First-principles data

## wurtzite ZnSe [P63mc], +1.2% biaxial strain in the (10-10) plane
PBE results
lowest optical phonon at the zone centre (negative if imaginary): 52.97 cm⁻¹

## In<sub>8</sub>S<sub>3</sub>Se<sub>4</sub>Te [P3m1], ε_[1-100] = +1%, uniaxial
SevenNet-0+D3(BJ) (machine-learned potential) results
energy relative to the unstrained cell: 0.190 meV/atom
uniaxial stress, positive in tension: 0.339 GPa